Computed values

[HSE06] monoclinic GaTe: calculated least direct gap = 1.70 eV [lab value: band gap = 1.8 eV (0 K)]
[r²SCAN] orthorhombic LiCaAs(210) slab (space group Pnma): ionization potential = 4.27 eV
[r²SCAN] filled skutterudite CeFe4P12: shear modulus = 145 GPa, Young's modulus = 339 GPa
[r²SCAN] CrVO4-type InPO4: density = 4.78 g/cm³, energy above competing phases = -60 meV/atom, cohesive energy = 5.11 eV/atom [lab value: density = 4.9 g/cm³]
[r2SCAN+rVV10] monoclinic K2Ag2SnSe4 (space group P2/c): density = 4.89 g/cm³, energy above competing phases = -2 meV/atom, cohesive energy = 3.24 eV/atom [lab value: K2Ag2SnSe4 (monoclinic): density = 4.845 g/cm³ (single crystal, from X-ray cell)]
[r2SCAN+U] monoclinic NdFeGe2O7 (space group P21/c) (remark: 4f moments left out): largest atomic moment = 3.91 μB, magnetisation = 0.00 T, lead of parallel spins over the best other order = -5 meV per magnetic atom
[r2SCAN+U+rVV10] Ni2P2O7 (space group C2/m): largest atomic moment = 1.73 μB, magnetisation = 0.00 T, lead of parallel spins over the best other order = -4 meV per magnetic atom
[r²SCAN] tetragonal MgFeIr (space group P4mm): net moment = 0.00 μB per atom
[r²SCAN] rhombohedral Al2(SeO4)3 (space group R-3): bulk modulus = 61 GPa
[HSE06] orthorhombic BaSnS3 (space group Pnma): calculated band gap = 1.78 eV
[r²SCAN] Ti5Pd4P4 (space group I4/m): bulk modulus = 176 GPa
[r²SCAN] ZrNF (space group P21/c), (100) surface: ionization potential = 5.64 eV